With Boltzmann equation in r2SCAN, we obtain for BaHgS2 in Pmc21 (temperature: 50) an average κL at 50 K (BTE, r2SCAN) of 8.00 W m-1 K-1, a minimum over directions of the lattice thermal conductivity κl at 50 K from r2SCAN Boltzmann transport of 5.59 W m-1 K-1, a ratio of maximum to minimum directional lattice thermal conductivity at 50 K from the Boltzmann transport equation with the r2SCAN functional of 1.99, a mean fractional phonon linewidth at T = 50 K from r²SCAN Boltzmann transport calculations of 0.27 % and an off-diagonal share of the lattice thermal conductivity at 50 K from r2SCAN Boltzmann transport of 0.27 %.